Calculated properties

According to PBEsol ΔSCF on r2SCAN+rVV10 geometries, a surface Zr atom (bonded to 6 O, and to Cl of the adsorbate; 1.5 Å below the adsorbate-free surface's top heavy atom) beside reacted SOCl2 (split into OS (on O and Zr), HCl (with H from the slab, on Zr) and Cl (on Zr)) on hydroxylated monoclinic ZrO₂ (1̄11) facet with 4.5 μ-OH groups per nm² (coverage 0.75 per nm²) (remark: its lab check passed, but had no case like this; other products may be lower; less sure for a transition metal in a compound) has a ΔBE(Zr 3d5/2) vs. the substrate peak of 0.15 eV.